HSE06 run on ThPtIn (space group No. 189), V_Th⁰ center, 27-atom supercell, referenced to the pure elements (remark: doubtful: it includes the strain energy of another functional's geometry) finished: formation energy E_f = 3.73 eV
WC run on KIO3 (space group No. 146), V_O⁰ center (site 3 of 4), 40-atom supercell, referenced to the pure elements (remark: doubtful: it includes the strain energy of another functional's geometry) finished: formation energy E_f = 0.94 eV
r2SCAN run on AgHgF6 (space group No. 2), V_Hg⁰ center, 32-atom supercell, referenced to the pure elements finished: formation energy E_f = 5.35 eV
r2SCAN run on Pt2AgTe3 (space group No. 164), Te_i⁰ center, 36-atom supercell, referenced to the pure elements (remark: doubtful: a label or description may not fit the structure that was computed) finished: formation energy E_f = 0.71 eV
PBEsol run on CsKCd2Sb2 (space group P-3m1), neutral Sb vacancy, 24-atom cell, from the pure elements finished: formation energy E_f = 2.12 eV
TM run on Ba2Au6Ge3 (space group No. 157), Ge_Au⁰ center (4-fold site), 33-atom supercell, referenced to the pure elements (remark: doubtful: it includes the strain energy of another functional's geometry) finished: formation energy E_f = -0.19 eV
HSE06 run on BaVAsO6 (space group P312), neutral O vacancy, 27-atom cell, from the pure elements (remark: doubtful: it includes the strain energy of another functional's geometry) finished: formation energy E_f = 0.92 eV
r²SCAN+rVV10 run on Na3MoCl6 (space group No. 163), V_Cl⁰ center, 40-atom supercell, referenced to the pure elements finished: formation energy E_f = 3.80 eV
BEEF-vdW run on Sr2Cu4AsSb3 (space group No. 115), V_Cu⁰ center (site 2 of 3), 30-atom supercell, referenced to the pure elements (remark: doubtful: it includes the strain energy of another functional's geometry) finished: formation energy E_f = 0.22 eV
r2SCAN run on CdZn3S2Se2 (space group No. 160), V_Cd⁰ center, 32-atom supercell, referenced to the pure elements finished: formation energy E_f = 3.98 eV
WC run on Pb3CdSnS5 (space group No. 8), V_Pb⁰ center (site 2 of 3), 30-atom supercell, referenced to the pure elements (remark: doubtful: it includes the strain energy of another functional's geometry) finished: formation energy E_f = 1.52 eV
HSE06 run on Au2AgInSb (space group No. 156), Sb_In⁰ center, 30-atom supercell, referenced to the pure elements (remark: doubtful: it includes the strain energy of another functional's geometry) finished: formation energy E_f = 0.51 eV
r2SCAN run on Sr3Si5 (space group No. 157), V_Si⁰ center (8-fold site), Si-rich limit, 48-atom supercell finished: formation energy E_f = 0.73 eV
HSE06 run on Cd4Zn2Se5Te (space group No. 8), Cd_i⁰ center, 36-atom supercell, referenced to the pure elements (remark: doubtful: it includes the strain energy of another functional's geometry) finished: formation energy E_f = 2.44 eV
MACE-MPA-0 (machine-learned potential) run on In7Al (space group No. 225), V_In⁰ center (next to 12 In), Al-rich limit, 32-atom supercell finished: formation energy E_f = 0.24 eV
HSE06 run on K2CaSn2S4 (space group C2/m), neutral S vacancy (5-fold site), 27-atom cell, from the pure elements finished: formation energy E_f = 2.83 eV
r2SCAN run on Ta2NbN3 (space group P63/mmc), neutral N vacancy (next to 6 Ta), 48-atom cell, from the pure elements finished: formation energy E_f = 3.52 eV
r2SCAN run on CoAg2CuSn4 (space group No. 10), Co_Sn⁰ center (6-fold site), 32-atom supercell, referenced to the pure elements finished: formation energy E_f = 1.44 eV
r²SCAN+D3(BJ) run on Pd9In2Sb (space group No. 123), V_Pd⁰ center (site 4 of 4), 24-atom supercell, referenced to the pure elements finished: formation energy E_f = 1.15 eV
rMS-RPBEl run on NiCo2Te4 (space group I41/amd), neutral Ni vacancy, 28-atom cell, from the pure elements (remark: doubtful: it includes the strain energy of another functional's geometry) finished: formation energy E_f = 0.38 eV
r²SCAN+SOC run on NbMo4Pt2Cu (space group No. 115), V_Nb⁰ center, 32-atom supercell, referenced to the pure elements (remark: doubtful: it includes the strain energy of another functional's geometry) finished: formation energy E_f = 3.25 eV
HSE06 run on Pb4SnS4Se (space group Cm), neutral F interstitial, 30-atom cell, from the pure elements (remark: doubtful: it includes the strain energy of another functional's geometry) finished: formation energy E_f = -1.88 eV
r²SCAN-L run on Ru3Pd2Ni3Ge8 (space group No. 6), Ge_Ni⁰ center (site 2 of 3), 32-atom supercell, referenced to the pure elements (remark: doubtful: it includes the strain energy of another functional's geometry) finished: formation energy E_f = 2.63 eV
r2SCAN run on Mg3Cd3STe5 (space group No. 156), V_Cd⁰ center (next to 3 S and 1 Te), 48-atom supercell, referenced to the pure elements finished: formation energy E_f = 3.54 eV
PET-OMat-S (machine-learned potential) run on ScZrSi (space group No. 189), Zr_Si⁰ center (next to 6 Sc and 3 Zr), 27-atom supercell, referenced to the pure elements finished: formation energy E_f = 3.41 eV
r²SCAN+rVV10 run on SnBr2 (space group No. 176), Br_i⁰ center, Sn-rich limit, 36-atom supercell finished: formation energy E_f = 2.34 eV
MACE-MPA-0+D3(BJ) (machine-learned potential) run on BaNpP2O8 (space group C2/c), neutral O vacancy (site 4 of 4), 48-atom cell, from the pure elements finished: formation energy E_f = 4.83 eV
PBEsol run on BaSrPd2Ga2 (space group No. 164), V_Ga⁰ center, 24-atom supercell, referenced to the pure elements finished: formation energy E_f = 1.22 eV
HSE06 run on YWN3 (space group Cmcm), neutral W vacancy, 30-atom cell, from the pure elements (remark: doubtful: it includes the strain energy of another functional's geometry) finished: formation energy E_f = 12.60 eV
PBEsol run on GaAl4P4Sb (space group No. 8), V_P⁰ center (site 2 of 4), 30-atom supercell, referenced to the pure elements finished: formation energy E_f = 3.37 eV
HSE06 run on H2Cd2O3, V_H⁰ center in a sheet, 28-atom supercell, referenced to the pure elements (remark: doubtful: it includes the strain energy of another functional's geometry) finished: formation energy E_f = 3.09 eV
r²SCAN+SOC run on In3Al3N2As4 (space group No. 156), V_In⁰ center (next to 4 As), 36-atom supercell, referenced to the pure elements (remark: doubtful: it includes the strain energy of another functional's geometry) finished: formation energy E_f = 2.05 eV